Simulation summary

| Compound | Symmetry | Case | Theory | Remark | ΔE_sub [eV] |
|---|---|---|---|---|---|
| Ge6Si | C2/m, monoclinic | bismuth-on-germanium substitution (site 4 of 6), 1 out of 36 | DFT-LDA | doubtful: it includes the strain energy of another functional's geometry | 1.36 |
| ordered Ge2.5Si0.5N4 | R-3m, rhombohedral | bismuth-on-germanium substitution (4-fold site), 1 out of 10 | SCAN | doubtful: it includes the strain energy of another functional's geometry | 4.73 |
| TiW2HfO8 | Cmmm, orthorhombic | fluorine-on-oxygen substitution (next to 1 Hf and 2 W), 1 out of 16 | r2SCAN meta-GGA | - | -0.25 |
| MgZrInC | P-6m2 | B substituting for C, 1 in 8 | r²SCAN+rVV10 | doubtful: it includes the strain energy of another functional's geometry | 1.20 |
| AlSrSi | P-6m2, hexagonal | gallium-on-aluminum substitution, 1 out of 8 | DFT-LDA | doubtful: it includes the strain energy of another functional's geometry | -0.24 |
| strontiofluorite (SrF2) | - | barium-on-strontium substitution, 1 out of 8 | PBE+D3 | doubtful: it includes the strain energy of another functional's geometry | 0.34 |
| Ta3CN2 | P-6m2, hexagonal | antimony-on-tantalum substitution (next to 6 N), 1 out of 12 | PET-OMAD-S (machine-learned potential) | - | 5.55 |
| ordered Cd0.5Zn0.5Te | R3m, rhombohedral | antimony-on-zinc substitution, 1 out of 7 | SevenNet-l3i5 (machine-learned potential) | - | 1.32 |
| Nb2CaBaO6 | P4mm, tetragonal | strontium-on-calcium substitution, 1 out of 4 | DFT (PBEsol) | doubtful: it includes the strain energy of another functional's geometry | -0.47 |
| Al5Mo | R-3c, rhombohedral | niobium-on-molybdenum substitution, 1 out of 8 | r2SCAN meta-GGA | - | -0.18 |
| Ca2Be4As3P | P1 | Si substituting for As (site 2 of 3), 1 in 15 | DFT (PBE) | doubtful | 1.82 |
| Li2SiMoTe6 | Cm, monoclinic | selenium-on-tellurium substitution (site 2 of 5), 1 out of 18 | DFT (PBE) | - | -0.65 |